Computed values

formula  symmetry  system  measured  functional  remark  result
AuCaSb  F-43m  -  -  r2SCAN  -  energy of formation -0.9 eV per atom
KCdB3O6  C2/c  -  -  HSE06  -  computed least direct gap 5.64 eV; computed band gap with spin-orbit coupling 5.57 eV
Zr2Fe3Al  P63/mmc  ion: Fe, by: vacancy, directions: 1  -  a learned potential (on structures that it relaxed and DFT didn't)  -  migration barrier for Fe by vacancies along the easiest path, by a learned potential 1.35 eV
chalcopyrite GaCuS2  -  -  density = 4.2 g/cm³ (gallite)  r2SCAN  -  density 4.41 g/cm³; energy above competing phases -68 meV/atom; cohesive energy 3.87 eV/atom
GaNi2Y2  Immm  -  -  r2SCAN  -  energy of formation -0.6 eV per atom
Rh4BaAs12  Im-3  (110)-oriented surface  -  r2SCAN+rVV10  -  surface energy 1.1 J/m²
Sn3IrCa3  C2/m  -  -  r2SCAN  -  density 5.94 g/cm³; energy above competing phases -6 meV/atom; cohesive energy 4.00 eV/atom; states at Fermi level 0.47 per eV per atom
TmAuAl2  Cmcm  (100) surface  -  r2SCAN  -  work function 4.2 eV
In4Sr  I4/mmm  -  -  r2SCAN+rVV10  -  energy of formation -0.4 eV per atom
Ga2Mo2C  P6_3/mmc  -  -  PBEsol  -  net moment 0.0 μB per atom
Be4CdTe5  I-4m2  -  -  HSE06  -  complexity factor of the holes in HSE06 0.8; hole mass in HSE06, in the lightest direction 0.41 mₑ; hole mass in HSE06, in the heaviest direction 0.58 mₑ; least vertical distance from the holes' band to the next, near its edge, in HSE06 0.09 eV; assured complexity factor of the holes in HSE06 0.8; assured density-of-states mass of the holes in HSE06 0.39 mₑ
Cu16CaBa15O24  Cm  -  -  r2SCAN  -  energy of formation -1.8 eV per atom
Ti4SnC3  P63/mmc  (10-10) surface  -  r2SCAN+rVV10  -  work function 4.0 eV
Ti4CN3  R-3m  -  -  r2SCAN, Reuss's bound at 300 K  -  Reuss bulk modulus at 300 K by r2SCAN 275.6 GPa
NbTi2Si  Cmcm  -  -  r2SCAN  -  volume 16 Å³ per atom
Sn2La2O7  Fd-3m  -  optical gap = 3.93 eV (cubic, hydrothermal powder, 13 nm crystallites, from absorption edge, UV-vis diffuse reflectance), band gap = 4.3 eV (pyrochlore)  HSEsol  -  computed least direct gap 4.59 eV; computed band gap with spin-orbit coupling 4.58 eV; density 6.95 g/cm³; energy above competing phases -120 meV/atom
pyrophanite (TiMnO3)  R-3  (0001)-oriented surface, on: anion, u: Ti 3.4  -  r2SCAN+U with 3.4 eV on Ti  -  adsorption energy of H on an anion 0.51 eV
SnIn2Te  I-42d  -  -  r2SCAN with spin-orbit coupling  -  inversion energy by r2SCAN (negative if inverted) 0.14 eV
SnMg2GeN4  Pmn2_1  -  -  HSE06  -  computed least direct gap 2.78 eV; density 4.85 g/cm³; energy above competing phases 19 meV/atom
Ga3Co8Mn4As  R-3m  -  -  r2SCAN  the magnetic order is undecided  net moment 1.2 μB per atom
Ru3Sr2O8  C2/m  (111)-oriented surface  -  r2SCAN  -  adsorption energy of NH3 on a metal or metalloid ion -0.85 eV
GaTa2Si  P6_3/mmc  ISPIN = 1  -  r2SCAN  -  density 10.98 g/cm³; cohesive energy 5.89 eV/atom; states at Fermi level 0.477 per eV per atom
Pd20Mg3P6  Fm-3m  (111)-oriented surface  -  r2SCAN  -  adsorption energy of H by r2SCAN -0.47 eV; adsorption energy of S by r2SCAN -1.691 eV; adsorption energy of H less that of S by r2SCAN 1.22 eV
Sr3Ga2O6  R3  -  -  r2SCAN  -  energy of formation -2.6 eV per atom
In3Pt12Ti  P4/mmm  (114)-oriented surface  -  r2SCAN  -  surface energy 1.6 J/m²
Hf7ScO16  Fm-3m  -  -  r2SCAN0  -  density 10.05 g/cm³
Sn4In2NiSc2  Cmmm  -  -  r2SCAN+rVV10  -  shear modulus 42 GPa; Young's modulus 106 GPa
Cs6SI4  R-3c  -  -  r2SCAN+rVV10  -  volume 52 Å³ per atom
Cu4BaAs2  R-3m  (10-17)-oriented surface  -  r2SCAN  -  surface energy 0.8 J/m²
CdLuCsTe3  Cmcm  (010)-oriented surface  -  r2SCAN+rVV10  -  surface energy 0.3 J/m²
CdDyCsTe3  Cmcm  (010)-oriented surface  -  r2SCAN+rVV10  4f levels left out  ionization potential 2.9 eV
Mo16TiZr7O64  C2/m  -  -  rev-vdW-DF2  -  density 3.77 g/cm³; energy above competing phases 16 meV/atom